Ni<sub>17</sub>B<sub>8</sub> in Fm-3m; a learned potential, on a structure that the potential relaxed and DFT didn't; volume after relaxation with a machine-learning interatomic potential instead of DFT 9.41 A^3/atom; E<sub>f</sub> (MLIP energy and geometry, not DFT-relaxed) -0.136 eV atom⁻¹; MLIP energy above competing phases (MLIP-relaxed structure, no DFT relaxation) 144 meV/atom
Na<sub>2</sub>MgCl<sub>4</sub> in Imma; a learned potential, on a structure that the potential relaxed and DFT didn't; volume after relaxation with a machine-learning interatomic potential instead of DFT 24.08 A^3/atom; E<sub>f</sub> (MLIP energy and geometry, not DFT-relaxed) -2.142 eV atom⁻¹; MLIP energy above competing phases (MLIP-relaxed structure, no DFT relaxation) 31 meV/atom
HoSc<sub>3</sub>Se in Pbcm; a learned potential, on a structure that the potential relaxed and DFT didn't; volume after relaxation with a machine-learning interatomic potential instead of DFT 24.53 A^3/atom; E<sub>f</sub> (MLIP energy and geometry, not DFT-relaxed) -0.760 eV atom⁻¹; MLIP energy above competing phases (MLIP-relaxed structure, no DFT relaxation) 46 meV/atom
Sc<sub>3</sub>C<sub>2</sub>Bi<sub>2</sub> in R-3m; a learned potential, on a structure that the potential relaxed and DFT didn't; volume after relaxation with a machine-learning interatomic potential instead of DFT 19.44 A^3/atom; E<sub>f</sub> (MLIP energy and geometry, not DFT-relaxed) -0.527 eV atom⁻¹; MLIP energy above competing phases (MLIP-relaxed structure, no DFT relaxation) 142 meV/atom